DFT results

Compound, Space group, System, Functional, Result
Al3BN4, P-42m, "neutral H_i, biaxially strained by +2.4% in the (001) plane, cell of 32 atoms", r²SCAN, cell spin magnetic moment 1 μB; highest spin moment of any atom 0.211 μB
Ge3O8Si, Cmmm, "Sb_Ge (site 2 of 2), 1 out of 6", GGA-PBEsol, "cell length a 6.306 Å; unit-cell parameter b 6.269 Å; lattice constant c 5.818 Å; doped-site bond distance d_avg, averaged over the 6 nearest neighbours 2.031 Å; relative change in volume per atom 5.463 %"